N$_7$Ti$_3$Zr$_4$ in P$\bar{1}$, no. 2, neutral Zr vacancy ($\mathrm{V_{Zr}}$) (site 1 of 2), 28-atom cell
functional: r2SCAN meta-GGA
mean outward shift of the defect site's first shell of neighbours: 0.073 Å
largest shift of a host atom: 0.206 Å

CaLaFe2O6 in R32, neutral Fe vacancy, 40-atom cell
functional: r2SCAN meta-GGA
mean outward shift of the defect site's first shell of neighbours: 0.171 Å
largest shift of a host atom: 0.345 Å

ScRh4Ga3 in Pmmm, neutral Sc-on-Rh antisite (next to 6 Ga, 6 Rh and 2 Sc), 32-atom cell
functional: r2SCAN meta-GGA
mean outward shift of the defect site's first shell of neighbours: 0.044 Å
largest shift of a host atom: 0.189 Å

Pt$_9$Ti$_2$Zr in P4/mmm, no. 123, neutral Pt antisite on the Ti site ($\mathrm{Pt_{Ti}}$), 24-atom cell
functional: r2SCAN meta-GGA
mean outward shift of the defect site's first shell of neighbours: 0.031 Å
largest shift of a host atom: 0.088 Å

As$_4$Ti$_4$Zr$_3$ in Immm, no. 71, neutral Zr vacancy ($\mathrm{V_{Zr}}$) (11-fold site), 33-atom cell
functional: r2SCAN meta-GGA
mean outward shift of the defect site's first shell of neighbours: 0.006 Å
largest shift of a host atom: 0.289 Å

AlIr$_2$SbTa$_2$ in Fdd2, no. 43, neutral Ta antisite on the Al site ($\mathrm{Ta_{Al}}$), 24-atom cell
functional: r2SCAN meta-GGA
mean outward shift of the defect site's first shell of neighbours: 0.002 Å
largest shift of a host atom: 0.047 Å

Al$_4$InLa$_5$ in P4/mmm, no. 123, neutral Al vacancy ($\mathrm{V_{Al}}$) (site 2 of 2), 40-atom cell
functional: r2SCAN meta-GGA
mean outward shift of the defect site's first shell of neighbours: -0.086 Å
largest shift of a host atom: 0.228 Å

Ge$_4$La$_2$MgRh$_3$ in P$\bar{4}$m2, no. 115, neutral Rh vacancy ($\mathrm{V_{Rh}}$) (5-fold site), 30-atom cell
functional: r2SCAN meta-GGA
mean outward shift of the defect site's first shell of neighbours: -0.070 Å
largest shift of a host atom: 0.243 Å

FeMgO$_5$P in P1, no. 1, neutral Fe vacancy ($\mathrm{V_{Fe}}$), 32-atom cell
functional: r2SCAN meta-GGA
mean outward shift of the defect site's first shell of neighbours: 0.099 Å
largest shift of a host atom: 0.967 Å

Ga$_3$Lu$_5$O in Fmmm, no. 69, neutral Lu vacancy ($\mathrm{V_{Lu}}$) (4-fold site), 36-atom cell
functional: r2SCAN meta-GGA
mean outward shift of the defect site's first shell of neighbours: 0.050 Å
largest shift of a host atom: 0.172 Å

HfPd$_3$Te$_{10}$V in P1, no. 1, neutral Te vacancy ($\mathrm{Vac_{Te}}$) (site 5 of 10), 30-atom cell
functional: GGA-PBEsol
mean outward shift of the defect site's first shell of neighbours: 0.097 Å
largest shift of a host atom: 0.200 Å

Pd2AuSi4 in R-3m, neutral Pd vacancy, 28-atom cell
functional: r2SCAN meta-GGA
mean outward shift of the defect site's first shell of neighbours: -0.130 Å
largest shift of a host atom: 0.704 Å

CdMg$_3$Se$_4$ in P$\bar{4}$3m, no. 215, neutral Se vacancy ($\mathrm{V_{Se}}$), 32-atom cell
functional: r2SCAN meta-GGA
mean outward shift of the defect site's first shell of neighbours: -0.270 Å
largest shift of a host atom: 0.926 Å

BiSc$_2$Te in R$\bar{3}$m, no. 166, neutral Bi vacancy ($\mathrm{V_{Bi}}$), 28-atom cell
functional: r2SCAN meta-GGA
mean outward shift of the defect site's first shell of neighbours: 0.022 Å
largest shift of a host atom: 0.053 Å

Ir$_7$Ta in Fm$\bar{3}$m, no. 225, neutral Ta antisite on the Ir site ($\mathrm{Ta_{Ir}}$) (next to 10 Ir and 2 Ta), 32-atom cell
functional: r2SCAN meta-GGA
mean outward shift of the defect site's first shell of neighbours: 0.010 Å
largest shift of a host atom: 0.103 Å

AlInN$_2$ in Pmn2$_1$, no. 31, neutral N vacancy ($\mathrm{V_{N}}$) (site 2 of 4), 32-atom cell
functional: r2SCAN meta-GGA
mean outward shift of the defect site's first shell of neighbours: -0.049 Å
largest shift of a host atom: 0.276 Å

CdHg$_3$S$_5$Zn in Cm, no. 8, neutral Hg vacancy ($\mathrm{V_{Hg}}$) (site 3 of 3), 30-atom cell
functional: r2SCAN meta-GGA
mean outward shift of the defect site's first shell of neighbours: -0.157 Å
largest shift of a host atom: 0.190 Å

Al$_2$In$_5$N$_2$P$_5$ in Imm2, no. 44, neutral P antisite on the N site ($\mathrm{P_{N}}$) (next to 2 Al and 2 In), 28-atom cell
functional: r2SCAN meta-GGA
mean outward shift of the defect site's first shell of neighbours: 0.296 Å
largest shift of a host atom: 0.355 Å

Mn3Se4Te2 in P3m1, neutral Te-on-Se antisite (site 1 of 4), 36-atom cell
functional: rVV10
mean outward shift of the defect site's first shell of neighbours: 0.093 Å
largest shift of a host atom: 0.137 Å

Cd4Zn3SeTe6 in R3m, neutral Cd vacancy (site 1 of 4), 42-atom cell
functional: r2SCAN meta-GGA
mean outward shift of the defect site's first shell of neighbours: -0.278 Å
largest shift of a host atom: 0.303 Å

AgAlCu$_2$Sc$_4$ in R$\bar{3}$m, no. 166, neutral Cu antisite on the Ag site ($\mathrm{Cu_{Ag}}$), 32-atom cell
functional: r2SCAN meta-GGA
mean outward shift of the defect site's first shell of neighbours: -0.074 Å
largest shift of a host atom: 0.077 Å

BaNi$_2$O$_7$Sn$_2$ in I4/mmm, no. 139, neutral Sn vacancy ($\mathrm{V_{Sn}}$), 24-atom cell
functional: GGA-PBEsol
remark: not the ground state
mean outward shift of the defect site's first shell of neighbours: 0.041 Å
largest shift of a host atom: 0.628 Å

Fe5Co6Ga in Immm, neutral Fe vacancy (site 1 of 3), 24-atom cell
functional: r2SCAN meta-GGA
mean outward shift of the defect site's first shell of neighbours: 0.002 Å
largest shift of a host atom: 0.024 Å

Mo$_2$Nb$_2$P$_7$Ta$_3$ in P3m1, no. 156, neutral P vacancy ($\mathrm{V_{P}}$) (site 6 of 7), 42-atom cell
functional: r2SCAN meta-GGA
mean outward shift of the defect site's first shell of neighbours: 0.002 Å
largest shift of a host atom: 0.067 Å